First-principles data

Q: What does r2SCAN+rVV10 give for one Cl2 molecule in TiSi2O6 with an amorphous structure (at one cell's lowest site, centred 2.98 Å from the nearest atom of the undisturbed glass, closest contact Cl to O 3.22 Å, at rest) (remark: a learned potential made the glass; bonds of the glass change; for the intact gas, which may also react with the glass)?
A: The highest harmonic frequency of the guest (host atoms fixed) is 550 1/cm, the 2nd highest harmonic normal-mode frequency of the gas species with the glass network fixed is 100 1/cm, the rigid-host harmonic frequency ω of guest mode 3 (in descending order of frequency) is 90 1/cm, the 4th highest harmonic normal-mode frequency of the gas species with the glass network fixed is 70 1/cm, the 5th highest harmonic normal-mode frequency of the gas species with the glass network fixed is 60 1/cm and the 6th highest harmonic normal-mode frequency of the gas species with the glass network fixed is 30 1/cm.

Q: What does binary-encounter-Bethe (BEB) theory on G0W0 levels//ωB97X-D3(BJ) give for gaseous InHI (name: hydridoiodoindium) (remark: not checked against measurements)?
A: The total cross section for ionization by electron impact at 70 eV is 10.7 Å², the total cross section for ionization by electron impact at 100 eV is 9.93 Å², the total cross section for ionization by electron impact at 200 eV is 7.54 Å², the total cross section for ionization by electron impact at 500 eV is 4.38 Å² and the total cross section for ionization by electron impact at 1000 eV is 2.66 Å².

Q: What does LAK on r2SCAN geometries give for an O atom (bonded to 4 In at 2.14 to 2.27 Å) in amorphous ternary oxide containing indium and zinc in a mole ratio of 5 to 1 (defect-free, quenched sample 3) (remark: such values missed their lab check; a learned potential made the glass)?
A: The NQCC C_Q for ¹⁷O is 1.50 MHz.

Q: What does HSE06 on r2SCAN geometries give for an O atom (bonded to 2 In and 2 Zn; 3.33 Å from the defect) at interstitial H (charge +1; as a hydroxyl; nearest metals In at 2.5 Å, Zn at 2.5 Å, In at 2.6 Å, In at 2.8 Å and In at 3.0 Å) in amorphous oxide with a metal composition of In:Ga:Zn = 4:1:1 (remark: such values missed their lab check; a learned potential made the glass)?
A: The NQCC C_Q for ¹⁷O is 2.98 MHz.

Task: estimate the HSE06 hybrid DFT result for O-site N near the a-HfO2/a-InGaZn4O7 interface (1.7 Å into the amorphous HfO2 from interface 2, at a site bonded to 3 Hf) (remark: one site in one model; a metastable level; includes a wider rearrangement of the stack; not converged with the cell's size; its depth differs with its charge; this method missed its lab check; includes rebonding).
Answer: 1D configuration coordinate offset ΔQ, charge states +3/+2 22.0 amu^½ Å

Q: What does r2SCAN+rVV10 give for a wurtzite Ga0.67Sc0.33N(0001) film sandwiched between Al-terminated IrAl(001) electrodes under short-circuit conditions (8 cation planes thick, ordered alloy with zigzag chains of the rarer cation, CsCl-type IrAl strained to fit the film, abrupt single-domain model) (remark: not checked against measurements)?
A: The E⊥ in the film (normal to the film plane, negative if opposing P) is 7.1 MV/cm.

Task: estimate the r2SCAN meta-GGA result for the vacancy-silicon pair (Vac_O–Si_La) in A-type La2O3 (charge +2, at a 6-fold site of O, C1 but nearly Cs symmetry, atom: the defect's Si, with 4 O as neighbours).
Answer: highest local vibrational mode (LVM) frequency with only this atom allowed to move 642 1/cm, single-atom vibrational frequency along the axis of intermediate stiffness with all other atoms frozen 637 1/cm and lowest vibrational wavenumber from the single-atom partial Hessian (all other atoms frozen) 573 1/cm

Q: What does harmonic transition-state theory on RPBE//rev-vdW-DF2 give for the reaction Cu(P(CH3)3)(acac)* → Cu(CH3C(O)CHC(CH2)O)(P(CH3)3)* + H* on Al-terminated θ-CuAl2(001) precovered with 15.9 Al per nm² (1.83 nm² cell, acac: acetylacetonate) (remark: the surface itself rearranges; may be too fast, as any rise to the separated fragments isn't counted)?
A: The log10 of the reaction probability per incident gas molecule at 300 °C is -8.9.

Q: What does r2SCAN meta-GGA give for the hydrogen-vacancy pair (H_i–Vac_P) in zinc-blende InP (charge 0, C2v symmetry, local vibrational mode: the 2nd highest of 3, a bend or wag of H across its bonds to In and In) (remark: the cell may be too small; may depend on the cell's size and k-points)?
A: The ν_harm is 668 1/cm and the harmonic LVM frequency ω after D-for-H substitution at the defect is 475 1/cm.

Task: estimate the RPBE on rescaled rev-vdW-DF2 geometries result for stepped Ir(211) with an adsorbed layer of atomic N (9.6 N atoms/nm²) (remark: the same calculation in rev-vdW-DF2 missed its lab check on pure metals; metastable, as a structure with two adatoms bonded lies lower).
Answer: integral adsorption energy per N atom relative to gaseous NH3 − 3/2 H2, negative if exothermic 1.37 eV

Q: What does r2SCAN+rVV10 give for HNMe2 adsorbed on a free monolayer of MoSe2 (coverage 0.66 per nm², intact)?
A: The surface distortion energy is 0.00 eV, the molecular deformation energy on adsorption is 0.00 eV, the E_int between the deformed adsorbate and surface is -0.38 eV and the dispersion component of the adsorption energy from the nonlocal correlation functional is -0.23 eV.

Q: What does PBEsol on HSE06 geometries give for P on Si's site with added H (charge 0; 3.2 Å into the Si from the interface; nearest its centre are H at 1.1 Å, P at 1.1 Å and Si at 2.4 Å) in a stack of (001)Si/SiO2 structure (remark: atoms' shifts narrowly missed their lab check; one small model of the interface)?
A: The initial-state Si 2p core-level shift (CLS) in binding energy due to the defect for a single atom at 3.5 Å from its centre (3rd highest in value of 3 inequivalent sites there) is -0.01 eV, the defect-induced initial-state Si 2p binding-energy shift for one atom 3.5 Å from the defect center (2nd highest value among 3 site types at that distance) is 0.06 eV, the initial-state Si 2p core-level shift (CLS) in binding energy due to the defect for a single atom at 3.5 Å from its centre (highest in value of 3 inequivalent sites there) is 0.15 eV, the defect-induced initial-state Si 2p core-level shift for one atom 3.7 Å from the defect center is -0.07 eV, the defect-induced initial-state O 1s core-level shift for one atom 3.8 Å from the defect center is 0.04 eV and the defect-induced initial-state Si 2p core-level shift for one atom 3.9 Å from the defect center is 0.02 eV.

Q: What does r2SCAN meta-GGA give for a Ga atom (with a share of the trapped electrons; neighbours O at 1.83, 1.89 and 1.91 Å; nearest metal Ga at 2.44 Å; 1.66 Å from the defect) at an O vacancy (charge 0; the missing O was bonded to 2 In and 2 Ga; nearest metals Ga at 1.7 Å, Ga at 1.8 Å, In at 2.0 Å, In at 2.4 Å and In at 3.5 Å) in amorphous oxide with a metal composition of In:Ga:Zn = 3:2:1 (remark: not checked against measurements; a learned potential made the glass; includes a lasting rearrangement of the glass; with the core hole its sign may differ)?
A: The Ga 1s binding energy shift in the initial-state approximation, relative to the Ga mean in the pristine film is 0.23 eV and the change in the atom's initial-state Ga 1s binding energy on introducing the defect is 0.11 eV.

Q: What does transition-state theory on PBEsol with r2SCAN+rVV10's prefactor give for a lone Al atom adsorbed on Cu(100) with both in-plane lattice constants expanded by 1.5% (remark: not checked against measurements)?
A: The adatom hop rate per path along the easy diffusion direction at 25 °C is 2200 s⁻¹, the adatom hop rate per path along the easy diffusion direction at 100 °C is 180000 s⁻¹, the adatom hop rate per path along the easy diffusion direction at 250 °C is 2.6e+07 s⁻¹ and the adatom hop rate per path along the easy diffusion direction at 400 °C is 4.1e+08 s⁻¹.

Task: estimate the r2SCAN+rVV10//rev-vdW-DF2 result for adsorbed CH3OH on Rh(100) (remark: the same calculation in rev-vdW-DF2 missed its lab check).
Answer: surface binding energy of the adsorbate, Eb (negative if bound) -0.83 eV and formation energy taking CH4(g), H2O(g) and H2(g) as reference states 0.45 eV

Q: What does rev-vdW-DF2 on r2SCAN+rVV10 geometries give for one Re atom on free-standing monolayer 1T-PtS2 with one S vacancy in the upper face (remark: not checked against measurements; the saddle is unconfirmed; a trap on the path costs more to leave; from below, a trap on the path costs more to leave)?
A: The out-of-plane diffusion barrier across the sheet from the top side, from the landing site is 3.59 eV and the penetration barrier from below, relative to the landing site is 0.81 eV.

Q: What does ωB97M-V//ωB97X-D3(BJ) give for the gas-phase dissociative electron attachment e⁻ + Sn(dmae)2 → Sn(dmae)⁻ (rearranged) + dmae (dmae: 2-dimethylaminoethoxo) (remark: not checked against measurements)?
A: The 0 K thermochemical threshold energy is 3.78 eV.

Task: estimate the DD-RSH-CAM result for Si on O's site in MgZnO2 (Pmc21) (an ordered alloy, on the 2a site with 2 Mg + 2 Zn neighbours at a mean 1.98 Å) (remark: an unsure finite-size correction; the host's gap may be too wide).
Answer: charge-state transition level (+6/+5) referenced to the VBM 2.51 eV and charge-state transition level (+6/+5) under the CBM 3.22 eV

Task: estimate the DD-PBE0 on HSE06 geometries result for an iron-for-silicon substitution (Fe_Si) in zinc-blende SiGe (an ordered alloy, charge 0, spin 2, about C3v symmetry, nucleus: Ge with 4 Si at 2.39 to 2.40 Å, 6.06 Å from the atom with the most spin, mean of 6 alike).
Answer: Voronoi spin population of the atom 0.017 electrons

Task: estimate the r2SCAN-D4/SMD//B3LYP-D4 result for acid attack by aqueous H3O⁺ on the silicon nitride model cluster SiF3-N(SiH3)2 with hydrolysis of its Si–N bond (2 further explicit waters, etchant at 1 mol/L, associative path) (remark: this method missed its lab check).
Answer: fourth transition-state free energy with respect to infinitely separated reactants (silicon–nitrogen bond cleavage, 25 °C) 38.1 kJ/mol and relative Gibbs energy of the post-reaction complex (25 °C, separated reactants as zero) -9.6 kJ/mol

Q: What does HSE06 on r2SCAN geometries give for an O atom (bonded to 1 Ga and 3 Zn; 2.71 Å from the defect) at interstitial H (charge +1; as a hydroxyl; nearest metals Zn at 2.5 Å, Ga at 2.5 Å, Zn at 2.5 Å, Zn at 2.6 Å and Ga at 2.8 Å) in amorphous Ga-Zn oxide (Ga:Zn = 1:1) (remark: such values missed their lab check; a learned potential made the glass; includes a lasting rearrangement of the glass)?
A: The NQCC C_Q for ¹⁷O is -2.57 MHz.

Q: What does PBE0-D3(BJ)//ωB97X-D3(BJ) give for gaseous MoH2(EtCp)(SiH3)?
A: The relative energy of the singlet (triplet taken as zero) is 18.9 kJ/mol.

Task: estimate the r2SCAN+rVV10 result for a surface Ga atom (bonded to 3 O, and to C of the adsorbate; 0.1 Å above the adsorbate-free surface's top heavy atom) beside intact adsorbed acetylacetone (enol) on bare β-Ga2O3(010) (coverage 0.73 per nm²) (remark: the surface is metastable, as it has a lower form; at best metastable, as a reacted form is lower; a bond of the surface opens).
Answer: min. Ga-O bond distance 1.77 Å, distance from Ga to its farthest bonded O neighbor 2.03 Å and gallium–carbon bond distance to the adsorbate 2.06 Å

Task: estimate the PBE0-D3(BJ)/SMD//B3LYP-D4 result for the reaction of the OH⁻ anion with In(OH)2(H2O)–PH2 (model compound for InP) that cleaves the In–P linkage in water (6 further explicit waters, etchant at 1 mol/L, hydrolysis) (remark: this method missed its lab check; the metal has fewer neighbors than in many solids, so may react far more easily than its film; the metal may hold too few waters; ωB97M-V's barriers on metals are below measured ones).
Answer: Δ‡G at 25 °C (greatest increase from the reactants or any preceding local minimum) 107.8 kJ/mol and log10 of the Eyring rate constant per bond (s⁻¹) at 25 °C and 1 M etchant -6.1